Simulation summary

r2SCAN gives KTlSiF6 [P312] a computed E_g^dir (with SOC) of 5.51 eV.
r2SCAN gives Sc6SiS4 [Cmcm] a theoretical density of 3.45 g cm⁻³.